Formula & Symmetry & System & Functional & Remark & Result \\
\hline
HBr surface species on tetragonal MoSi₂(110) with Mo and Si in the outermost layer & - & - & detailed balance with unit sticking on rev-vdW-DF2 & this method missed its lab check on binding energies & log10 of the desorption rate constant in s⁻¹ (200 °C) 8.6; log10 of the desorption rate constant in s⁻¹ (300 °C) 9.6; log10 of the desorption rate constant in s⁻¹ (400 °C) 10.2 \\
the aqueous oxidation of the Si-Ge bond of SiH2-Ge on an edge of a ten-atom cage cut from silicon and capped with H, as on a (100) face, with Si elsewhere (a cluster model of SiGe) by H2O2 & - & 3 further explicit waters, etchant at 1 mol/L, multistep oxidation & PBE0-D3(BJ)/SMD//B3LYP-D4 & this method missed its lab check; in ωB97M-V/SMD it lies below a neighboring minimum, so is no barrier from that side & Gibbs energy of the first transition state relative to the separated reactants (Si-O forms and 2 H transfers, 25 °C) 88.9 kJ/mol \\
SiH₃* on Cl-precovered Rh(211), 5.6 Cl nm⁻² & - & 1.07 nm² cell & optB88-vdW//rev-vdW-DF2 & the same calculation in rev-vdW-DF2 missed its lab check on clean surfaces; an adsorbed state may be short-lived & formation energy (against SiH4(g) and H2(g)) -1.77 eV \\
CH3CHNCH3 adsorbed on Al-terminated NiAl(100) & - & - & detailed balance with unit sticking on r2SCAN+rVV10//rev-vdW-DF2 & the same calculation in rev-vdW-DF2 missed its lab check on binding energies & log10 of the desorption rate constant in s⁻¹ (200 °C) -9.4; log10 of the desorption rate constant in s⁻¹ (300 °C) -4.6; log10 of the desorption rate constant in s⁻¹ (400 °C) -1.3 \\
MoOCl* dissociation to MoO* + Cl* over Si-precovered, Si-terminated Mo₃Si(110) (14.8 adatoms/nm²) & - & 1.35 nm² cell & harmonic transition-state theory on rev-vdW-DF2 & this method missed its lab check on clean surfaces' barriers; the surface itself rearranges; an adsorbed state may be short-lived; the layer rearranges into a higher form than its reference, and a lower one may exist; the layer has a lower arrangement that the search missed & log10 of the backward rate constant in s⁻¹ (300 °C, per site at unit coverages) 9.9 \\
amorphous ternary oxide containing indium and gallium in a mole ratio of 1 to 2 & - & O atom (bonded to 2 In and 1 Ga; to 3 In and 1 Ga without the defect; 3.73 Å from the defect) at interstitial H (charge -1; as a hydroxyl; nearest metals Ga at 2.3 Å, In at 2.5 Å, In at 2.5 Å, In at 2.8 Å and Ga at 3.1 Å) & LAK on r2SCAN geometries & such values missed their lab check; a learned potential made the glass; metals trap two of the electrons, and in HSE06 such forms are almost never as stable as charge +1; includes a lasting rearrangement of the glass & quadrupole coupling C_Q of ¹⁷O 4.06 MHz \\
Cl adatom on Si-terminated tetragonal WSi₂(112) at an initial W coverage of 18.5 nm⁻² & - & 1.24 nm² cell & rev-vdW-DF2 & this method missed its lab check on clean surfaces; the layer is metastable & adsorption energy (negative if bound) -5.10 eV; change in adsorption energy from the clean surface (positive if weaker) -1.28 eV \\
sodium-doped cubic rocksalt Zn₀.₆₇Mg₀.₃₃O (8.33% of cation sites) with a compensating oxygen deficiency of 4.17% of the O sites & - & stress-free, one quasi-random Zn28Mg16Na4O46 cell & r2SCAN+rVV10 & - & volume per cation site 19.32 Å³ \\
amorphous InGaZnO4 (cooled at 3 K/ps) & - & O atom (bonded to 2 In, 1 Ga and 1 Zn; 3.41 Å from the defect) at interstitial H (charge +1; as a hydroxyl; nearest metals Ga at 2.4 Å, Zn at 2.5 Å, In at 2.6 Å, In at 3.1 Å and Zn at 3.1 Å) & DFT (r2SCAN) & such values missed their lab check; a learned potential made the glass & quadrupole coupling C_Q of ¹⁷O 1.52 MHz; field-gradient asymmetry η 0.71 \\
monoclinic O₂Zr & - & Mg replacing Zr paired with Y replacing Zr, charge 0, spin 1/2, about C1 symmetry, nucleus: Zr with 7 O at 2.11 to 2.28 Å, 3.12 Å from the atom with the most spin & DD-PBE0 on HSE06 geometries & - & quadrupole coupling eQVzz/h of ⁹¹Zr -41.3 MHz; net spin on the atom (in its Voronoi cell) -0.005 electrons \\
CH₃CHCH₂* → CH₂CHCH₂* + H* elementary reaction on Si-terminated PtSi ((011) facet, axes b < a < c) with an Si precoverage of 15.8 per nm² & - & 1.58 nm² cell & rev-vdW-DF2 & this method missed its lab check on clean surfaces' barriers; the surface itself rearranges; the barrier may be too high, as the path starts above the reactants' lowest state; the search may have missed a lower arrangement of the layer & activation barrier from the adsorbed reactant 1.93 eV \\
monoclinic HfO₂ & - & C replacing O paired with Sc replacing Hf, charge +1, spin 1, on the O site with 3 Hf at a mean 2.08 Å, about C1 symmetry, nucleus: Hf with 7 O at 2.03 to 2.32 Å, 3.16 Å from the atom with the most spin & DD-PBE0 on HSE06 geometries & the ground state is unsure & net spin on the atom (in its Voronoi cell) 0.021 electrons \\
amorphous InGaZnO_x (In/Ga/Zn molar ratio 1/1/4) & - & O atom (bonded to 3 Zn at 1.90 to 1.94 Å), defect-free, quenched sample 5 & r2SCAN with semicore states & such values missed their lab check; a learned potential made the glass & quadrupole coupling C_Q of ¹⁷O 3.64 MHz \\
hexagonal La₂O₃ & P-3m1 & Co replacing La, net spin 4 μB at charge 0 and 3 μB at charge -1 & hybrid DFT (HSE06) & such energies were too low in their lab check & vertical emission energy if radiative (electron capture at charge 0) 1.87 eV; vertical photoionization energy (electron release from charge -1) 4.43 eV \\
reaction Al(iPr-amd)Cl* → AlCl* + iPr-amd* on Al-terminated Ni2Al3(10-11) & - & iPr-amd: N,N'-diisopropylacetamidinate & r2SCAN+rVV10//rev-vdW-DF2 & this method puts whole depositions too far uphill & reaction energy (each species adsorbed separately) -0.04 eV \\
amorphous-phase Ga₂O₃ & - & O atom (bonded to 3 Ga; 2.73 Å from the defect) at an O vacancy (charge +2; the missing O was bonded to 3 Ga; nearest metals Ga at 2.2 Å, Ga at 2.5 Å, Ga at 2.5 Å, Ga at 3.0 Å and Ga at 3.6 Å) & LAK on r2SCAN geometries & such values missed their lab check; a learned potential made the glass & quadrupole coupling C_Q of ¹⁷O 5.88 MHz \\